Simulation summary

DFT-r2SCAN predicts that CaMnN3 (space group Cmcm) has an unscreened plasma frequency of 2.30 eV, a root-mean-square Fermi velocity of 2.94 ×10⁵ m/s, a ρ·λ of 28.8 ×10⁻¹⁶ Ω m², a lowest Drude plasma frequency of 0.96 eV, a Drude plasma energy (maximum over directions) of 3.26 eV and a ρλ product along the best axis of 14.5 ×10⁻¹⁶ Ω m².
DFT-r2SCAN gives the La-Ni-Ag compound LaNiAg (space group Cmcm, #63) a real part of the dielectric function at 633 nm of -1.5 and an optical dielectric constant (imaginary part, 633 nm) of 16.